compound, space group, theory, remark, result
Mg2 S3 Zn1(010) surface, Cc, r2SCAN, -, ionisation energy 6.69 eV
ilmenite-type CuVO3, R-3, r²SCAN+rVV10, -, compression modulus 178 GPa
Al1 Cu4 Zn1, P3m1, r2SCAN, -, theoretical density 7.84 g/cm^3; energy above the convex hull of competing phases 24 meV per atom; cohesive energy of the solid 3.59 eV/atom; density of states at the Fermi energy 0.26 per eV per atom
Al2 Be1 S4, I-42m, diffusion Monte Carlo on cohesion (with LDA's fixed nodes), -, DMC atomization energy per atom 4.48 eV/atom
Nb1 Si1 Ti2(101) surface, P42/n, r2SCAN, -, surface energy σ 2.33 J/m^2
H9 Ti4, I4/mmm, the RPA on formation and cohesion (on r²SCAN's orbitals), -, E_coh (RPA) 3.38 eV/atom
V3WMo, C2/m, r2SCAN, -, net magnetization 0.00 μ_B/atom
ordered Ge0.125Si0.875(100) surface, P-43m, r2SCAN, may be polar, surface energy σ 1.45 J/m^2
C2 Nb2 Th1, C2/c, r2SCAN, -, shear modulus G 56 GPa; Young's modulus 152 GPa
MgZnNiMnTi4O12, P1, r²SCAN+U, -, formation energy per atom -2.81 eV/atom
Ca3 P4 Pd4, Immm, r2SCAN, -, net magnetization 0.00 μ_B/atom
Co5 O8, F-43m, r2SCAN, -, formation energy per atom -1.22 eV/atom